Calculated properties

r²SCAN predicts that an O atom (bonded to 1 In and 2 Ga; 2.91 Å from the defect) at interstitial H (charge -1; as a hydroxyl; nearest metals Ga at 2.6 Å, In at 2.7 Å, In at 2.7 Å, In at 2.9 Å and Zn at 3.0 Å) in InGaZnO4 (amorphous, low density, 5.24 g/cm³) (remark: such values missed their lab check; a learned potential made the glass; metals trap two of the electrons, and in HSE06 such forms are almost never as stable as charge +1; includes a lasting rearrangement of the glass) has a NQCC C_Q for ¹⁷O of 5.28 MHz and an electric field gradient asymmetry parameter of 0.23.